Calculated properties

compound & symmetry & method & lowest photon energy with direct absorption coefficient α$_{dir}$ ≥ 1 μm⁻¹ [eV] & calculated E$_{onset}$ − E$_g$ [eV] & lowest photon energy with direct absorption coefficient α$_{dir}$ ≥ 10 μm⁻¹ [eV] & direct absorption coefficient at 589 nm [per μm] & ideal solar cell efficiency η (thickness L = 0.5 μm, direct absorption) [%] \\
\hline
Br$_5$Na$_3$Rb$_2$ & C2/m, #12 & r2SCAN+rVV10 shifted to the HSE06 gap & 5.34 & 0.11 & 6.18 & 0.00 & 0.0 \\